Computed values

With r2SCAN+rVV10//rev-vdW-DF2, we obtain for the reaction ScCp3* → ScCp2* + (Cp)* on Al/Sc-terminated Al3Sc(111) precovered with 2.5 (Cp) per nm² (2.03 nm² cell) (remark: the same calculation in rev-vdW-DF2 missed its lab check on clean surfaces' barriers; the surface itself rearranges; an adsorbed state may be short-lived; only an estimate, as no saddle converged) an activation barrier from the adsorbed reactant of 0.88 eV.
With LDA, we obtain for Ti-site co-substituted α-PbO$_2$-type TiO$_2$ (1 Sc + 1 V, 16-f.u. cell) (fully optimized lattice, most stable atomic arrangement found) (remark: the same calculation in r2SCAN+rVV10 missed its lab check; these methods wrongly put other TiO2 phases below rutile; the α-PbO2-type cell's phonons weren't tested) an energy relative to the rutile phase of -31.4 meV per formula unit.
With HSE06 ΔSCF on r2SCAN+rVV10 geometries, we obtain for a surface Si atom (bonded to 3 N, and to Cl of the adsorbate; 0.4 Å above the adsorbate-free surface's top heavy atom) beside reacted BCl3 (split into BCl2 (on N) and Cl (on Si)) on clean β-Si$_3$N$_4$(10$\bar{1}$0) surface (surface coverage 0.76 nm⁻²) (remark: its lab check passed, but had no case like this; other products may be lower) a core-level Si 2p3/2 binding energy (from the vacuum level of the adsorbate-free surface, calibrated to one measured line) of 108.06 eV and a core-level Si 2p3/2 binding-energy shift (relative to the substrate's own line) of 0.62 eV.
Calculations on the bound H–vacancy pair, with the vacancy on the Si site, in nickel disilicide (NiSi$_2$) in Fm$\bar{3}$m with RPBE on rescaled r2SCAN geometries (remark: not checked against measurements) yield a log10 of the vacancies per host atom needed to trap half of the H (100 °C) of -16.4, a log10 of the vacancies per host atom needed to trap half of the H (400 °C) of -9.1 and a log10 of the vacancies per host atom needed to trap half of the H (800 °C) of -5.7.
Calculations on O vacancy with added H near the amorphous La$_2$O$_3$/amorphous SiO$_2$ interface (d$_{int}$ = 2.4 Å (in a-La$_2$O$_3$, from interface #1)) with HSE06 (remark: one site in one model) yield a net spin moment (charge state 0) of 1 μB, a length of the H atom's shortest bond, to La (charge state 0) of 2.587 Å, an intrinsic atomic orbital (IAO) charge of the H atom (charge state 0) of -0.37 e and a largest Hirshfeld spin of one atom, on La (charge state 0) of 0.19 μB.
With transition-state theory on PBEsol with r2SCAN+rVV10's prefactor, we obtain for a single Cr adatom at a close-packed step on vicinal Pt(100) (remark: the same calculation in r2SCAN+rVV10 missed its lab check on barriers) a rate per path of descending the step by a hop (25 °C) of 7.1e-08 s⁻¹, a rate per path of descending the step by a hop (100 °C) of 0.00068 s⁻¹, a rate per path of descending the step by a hop (250 °C) of 23 s⁻¹ and a rate per path of descending the step by a hop (400 °C) of 7600 s⁻¹.
With PBEsol, we obtain for the band of the Si-O stretch of OH bonded to Si (mixed with the motion of the slab's own bonds; 2 modes per cell) at the reacting site after the step O-H* + Si(nPr)Cl3 → O-SiCl3* + C3H8 on α-cristobalite SiO$_2$(101) with a single-silanol density of 4.9 nm⁻² (cell area 1.6 nm²) (remark: such values missed their lab check in r2SCAN+rVV10; the product may have lower forms) a harmonic wavenumber (intensity-weighted mean) of 955 cm-1.
Calculations on an added Co atom in a-Si$_4$O$_5$N$_2$ (energetically preferred site of each cell, arithmetic mean over cells) with r2SCAN (remark: not checked against measurements; a learned potential made the glass; charge or spin leaves the guest in some cells; inside a band) yield a transition level above valence band (+3/+2) of -1.16 eV.
With PBEsol on r2SCAN+rVV10 geometries, we obtain for a shorted capacitor of tetragonal (P42/nmc) Hf0.5Zr0.5O2 (100) between Rh(110) electrodes (8 cation planes thick, ordered alloy, clamped to the polar phase's lattice, pseudocubic indices, fourfold axis in the plane along the polar phase's long axis, fcc Rh strained to fit the film, abrupt single-domain model) (remark: not checked against measurements; the film didn't stay uniform, so its phase and any polarization are only the starting ones) an energy relative to the same capacitor with a polar film of 62 meV per formula unit.
Calculations on an O atom (bonded to 3 Ga; 3.06 Å from the defect) at an O vacancy (charge +2; the missing O was bonded to 1 Ga and 3 Zn; nearest metals Ga at 2.0 Å, Zn at 2.1 Å, Zn at 2.7 Å, Zn at 2.8 Å and Ga at 3.4 Å) in amorphous In-Ga-Zn-O (In:Ga:Zn = 1:3:6) with HSE06 on r2SCAN geometries (remark: such values missed their lab check; a learned potential made the glass) yield a quadrupole coupling C_Q of ¹⁷O of 4.26 MHz.
Calculations on an arsenic-on-cadmium substitution in Mg$_3$CdTe$_4$ in P$\bar{4}$3m (alloy with ordered site occupancies) with r2SCAN+rVV10 yield a unpaired electrons (charge +1) of 0.0, a unpaired electrons (charge 0) of 1, a unpaired electrons (charge -1) of 0.0 and a local moment on the As atom (charge 0, in its PAW sphere) of 0.32 μB.
With PBEsol ΔSCF on r2SCAN+rVV10 geometries, we obtain for an N atom (bonded to 2 C and Hf, and to Hf of the surface) of intact adsorbed HfCp(NMe2)3 on non-crystalline HfO$_2$ carrying 6.7 OH per nm² of surface (surface coverage 0.84 nm⁻²) (remark: not checked against measurements; one small patch, and a learned potential made the glass; at best metastable, as a reacted form is lower; a bond of the surface opens) a core-level N 1s binding-energy shift (relative to N bonded to 2 C and Hf in gaseous HfCp(NMe2)3, a mean over 3 such atoms) of -0.21 eV.
Calculations on an extra O atom in amorphous VN (begun with parallel moments, mean over cells, without zero-point energy) with PBEsol (remark: not checked against measurements; leaves out a cell with no converged saddle; for H in metallic glasses such barriers are mostly above the measured ones; a learned potential made the glass) yield an activation energy of permeation (per atom, from triplet O2 gas) of -0.74 eV.
With HSE06 on r2SCAN geometries, we obtain for an O atom (bonded to 2 In and 2 Zn; 1.99 Å from the defect) at interstitial H (charge -1; as a hydroxyl; nearest metals Zn at 2.5 Å, Zn at 2.6 Å, Zn at 2.6 Å, In at 2.7 Å and In at 2.7 Å) in amorphous indium zinc oxide with an atomic In:Zn ratio of 1:2 (remark: such values missed their lab check; a learned potential made the glass; it may ionize in a larger cell; metals trap two of the electrons, and in HSE06 such forms are almost never as stable as charge +1; includes a lasting rearrangement of the glass) a quadrupole coupling C_Q of ¹⁷O of 2.77 MHz.
With rev-vdW-DF2, we obtain for the reaction Mo((CH3)3CN)2(N(CH3)2)2* → Mo((CH3)3CN)2(CH3NCH2)(N(CH3)2)* + H* on Si-terminated tetragonal MoSi2(112) precovered with 19.4 Mo per nm² (surface cell area 1.65 nm²) (remark: this method missed its lab check on clean surfaces' barriers; only an estimate, as no saddle converged) an energy of the transition state relative to the gas-phase reactant of -5.79 eV.
With r2SCAN, we obtain for an O atom (bonded to 2 In and 2 Zn; 3.42 Å from the defect) at interstitial H (charge -1; as H on metal; nearest metals In at 1.8 Å, In at 2.3 Å, Ga at 2.4 Å, Ga at 2.7 Å and Ga at 3.1 Å) in amorphous In-Ga-Zn oxide (In:Ga:Zn = 1:3:2) (remark: such values missed their lab check; a learned potential made the glass; usually not the lowest form at this charge; includes a lasting rearrangement of the glass) a quadrupole coupling C_Q of ¹⁷O of 1.45 MHz and a field-gradient asymmetry η of 0.89.
With HSE06, we obtain for H interstitial defect in the vicinity of the orthorhombic Hf$_{0.5}$Zr$_{0.5}$O$_2$(100)/a-Al$_2$O$_3$ interface (0.9 Å into the orthorhombic Hf0.5Zr0.5O2 from interface 2, bonded to 1 O at charge +1, bonded to 1 Al + 1 Hf + 1 Zr at charge -1) (remark: one site in one model) a net spin moment (charge state -1) of 0.00 μB, a length of the H atom's shortest bond, to Al (charge state -1) of 1.765 Å and an intrinsic atomic orbital (IAO) charge of the H atom (charge state -1) of -0.29 e.
Calculations on Mn on Al's site in wurtzite AlN in P63mc (charge +2, spin 1, about C3v symmetry, nucleus: Al with 4 N at 1.89 Å, 5.02 Å from the atom with the most spin) with DD-PBE0 on HSE06 geometries (remark: the isotropic part lacks core polarization) yield an isotropic ²⁷Al hyperfine coupling a of -0.62 MHz and an axial ²⁷Al hyperfine coupling b (A∥ = a + 2b) of 0.15 MHz.
With r2SCAN, we obtain for an In atom (bonded to 5 O; 2.92 Å from the defect) at an O vacancy with one H 3.8 Å away (charge -1; as H on metal; the missing O was bonded to 3 In; the metals nearest to the vacant site are In at 1.8 Å, In at 1.9 Å, In at 2.2 Å, In at 3.5 Å and In at 3.5 Å) in a-In$_2$O$_3$ (remark: not checked against measurements; a learned potential made the glass; it may ionize in a larger cell; metals trap two of the electrons, and in HSE06 such forms are almost never as stable as charge +1; without the cell's charged background, about 0.2 eV higher per unit of positive charge; with the core hole its sign may differ) an initial-state In 1s binding-energy shift (relative to its element's mean in the defect-free film) of 0.14 eV and an initial-state In 1s binding-energy shift (relative to the same atom without the defect) of 0.06 eV.
Calculations on Pt on Ga's site in ZnInGaO4 in R3m (ordered model, neutral, 1 unpaired electron, averaged over directions) with r2SCAN + T-matrix and Boltzmann transport (remark: this method missed its lab check; leaves out scattering by the defect's spin or reorientation; the real, disordered material conducts heat much less well) yield a threshold defect concentration (lowering the lattice thermal conductivity at 300 K by 10%) of 1.2e+19 cm⁻³ and a threshold defect concentration (lowering the lattice thermal conductivity at 300 K by 50%) of 2.7e+20 cm⁻³.
Calculations on an In atom (bonded to 5 O; 2.55 Å from the defect) (the lower in coupling of 2 such) at interstitial H (charge +1; as a hydroxyl; nearest metals In at 2.5 Å, In at 2.6 Å, In at 2.6 Å, In at 2.7 Å and In at 3.2 Å) in amorphous In-Ga-Zn-O (In:Ga:Zn = 10:1:1) with HSE06 on r2SCAN geometries (remark: such values missed their lab check, which had only other elements; a learned potential made the glass) yield a quadrupole coupling C_Q of ¹¹⁵In of -295 MHz.
Calculations on the aqueous oxidation of the Si-Si bond of Si(OH)-Si at a corner of a ten-atom cage cut from silicon and capped with H, as on a (111) face (a cluster model of silicon) by peracetic acid with HF (nonconcerted oxidation, 3 additional explicit H₂O, 1 M preformed etchant complex) with ωB97M-V/SMD//B3LYP-D4 (remark: this method missed its lab check) yield an electronic energy of the reactant complex relative to the separated reactants of -35.2 kJ/mol, an electronic energy of the first transition state relative to the separated reactants (Si-O forms and 2 H transfers) of 14.5 kJ/mol, an electronic energy of the intermediate relative to the separated reactants (adduct) of 5.3 kJ/mol, an electronic energy of the second transition state relative to the separated reactants (Si-O forms, Si-Si breaks and O-O breaks) of 27.8 kJ/mol and an electronic energy of the product complex relative to the separated reactants of -546.1 kJ/mol.
Calculations on the Zn vacancy at the threading edge (a-type) dislocation in ZnO in P63mc (Burgers vector 1/3⟨11-20⟩, line along [0001], glide plane (1-100), core structure: 8 ring, one defect per 10.4 Å of line) with r2SCAN (remark: this method missed its lab check in Si; the core shifts or is rebuilt, so it depends on the defects' spacing) yield a binding energy to the dislocation (positive if they attract, Fermi level at mid-gap, charge -1 at the core and -2 in the bulk) of 2.32 eV, a binding energy to the dislocation (positive if they attract, charge 0) of 2.46 eV, a binding energy to the dislocation (positive if they attract, charge -1) of 2.42 eV and a binding energy to the dislocation (positive if they attract, charge -2) of 2.07 eV.
Calculations on the protolytic equilibrium [Au(C$_2$H$_4$NO$_2$)(H$_2$O)] ⇌ [Au(C$_2$H$_4$NO$_2$)(OH)]⁻ + H⁺ in aqueous medium (ligand, in any protonation state: glycinate) with r2SCAN-D4/SMD//B3LYP-D4 with no outer waters and a literature proton hydration energy (remark: the same calculation in ωB97M-V/SMD missed its lab check; the method's mean absolute error on like measurements is 4.0 log units) yield a pKa at 25 °C of 4.5.